With r2SCAN, we obtain for Co5B16 [Pmma] a heat of formation of -0.11 eV/atom.
With r2SCAN, we obtain for FePrSi [P4/nmm, No. 129] a compression modulus of 74 GPa.